{"formula": "O3c vacancy with one Mg neighbor in HfO2 under Δμ(O) = −2 eV", "xc": "r2SCAN (Freysoldt)", "trap depth Et for the first electron [eV]": 1.05, "U_eff [eV]": 0.739, "EB [eV]": 1.77}